DFT results

With r2SCAN ΔSCF on r2SCAN+rVV10 geometries, we obtain for a surface N atom (bonded to H and 2 Si; 0.3 Å below the adsorbate-free surface's top heavy atom) beside reacted SiMe2(NMe2)2 (split into C6H17N2Si (on N and Si) and H (on N)) on clean β-Si3N4(0001) slab (coverage 0.67 per nm²) (remark: its lab check passed, but had no case like this; the surface is metastable, as it has a lower form; other products may be lower) a core-level N 1s binding energy (from the vacuum level of the adsorbate-free surface, calibrated to one measured line) of 403.60 eV, a core-level N 1s binding-energy shift (relative to the substrate's own line) of 0.97 eV, an initial-state part of the N 1s shift (relative to the substrate's own line) of 0.47 eV and a final-state (screening) part of the N 1s shift (relative to the substrate's own line) of 0.50 eV. With HSE06 ΔSCF on r2SCAN+rVV10 geometries, we obtain for an N atom (bonded to 2 C and Al) of intact adsorbed Al(NMe2)3 on hydroxylated m-HfO2(-111) slab with 2.3 singly coordinated and 2.3 bridge-bonded OH groups per nm² of surface (coverage 0.76 per nm²) (remark: its lab check passed, but had no case like this) a core-level N 1s binding energy (from the vacuum level of the adsorbate-free surface, calibrated to one measured line) of 402.18 eV.